Calculated properties

compound	space group	method	result
Ca2AlGe2	No. 127	DFT-r2SCAN	field gradient Vzz (Ca) 1.03 ×10²¹ V/m²; field gradient's asymmetry (Ca) 0.15; quadrupole coupling size (Ca) 1.02 MHz; highest NQR line (Ca) 0.218 MHz; field gradient Vzz (Al) -0.67 ×10²¹ V/m²; field gradient's asymmetry (Al) 0.00
Ba3PN	Pmc21	r2SCAN+rVV10	field gradient Vzz (P) 3.15 ×10²¹ V/m²; field gradient's asymmetry (P) 0.14; field gradient Vzz (N) 0.86 ×10²¹ V/m²; field gradient's asymmetry (N) 0.29; quadrupole coupling size (N) 0.424 MHz; highest NQR line (N) 0.348 MHz
Y6In2BO	No. 225	DFT-r2SCAN	field gradient Vzz (Y) -13.3 ×10²¹ V/m²; field gradient's asymmetry (Y) 0.00; field gradient Vzz (In) 0.00 ×10²¹ V/m²; field gradient Vzz (B) 0.00 ×10²¹ V/m²; field gradient Vzz (O) 0.00 ×10²¹ V/m²
Y3PtIn5	No. 189	DFT-r2SCAN	field gradient Vzz (Y) 2.73 ×10²¹ V/m²; field gradient's asymmetry (Y) 0.83